{"compound": "Pt1 S3 Se1 Sn1", "system": "sheet", "method": "PBEsol", "energy of mixing from SnPtS4 and SnPtSe4 as such sheets [meV/atom]": 9.984}
{"compound": "Pt2 S5 Se3 Sn2", "system": "sheet", "method": "rev-vdW-DF2", "energy of mixing from SnPtS4 and SnPtSe4 as such sheets [meV/atom]": 13.44}
{"compound": "Pt1 S2 Se2 Sn1", "system": "sheet", "method": "SevenNet-l3i5 (machine-learned potential)", "energy of mixing from SnPtS4 and SnPtSe4 as such sheets [meV/atom]": 13.12}